Computed values

Calculations on orthorhombic Rb₂AgBr₃Cl (space group Amm2, #38) with MS-PBEl yield a density of states within about 0.4 eV of the Fermi level of 0.347 states/eV per atom. With PBEsol, we obtain for nitrogen at the sulfur position in hexagonal ordered YTe₀.₅S₀.₅ (space group P6₃/mmc, #194) (1/8 substitution) a density of states within about 0.4 eV of the Fermi level of 0.296 states/eV per atom.